First-principles data

r2SCAN run on Sr2Zn3O5 (Immm), neutral O vacancy (site 2 of 3), 50-atom cell finished: average outward relaxation of the first-neighbor shell around the defect = 0.000 Å, largest displacement magnitude among host-lattice atoms = 0.174 Å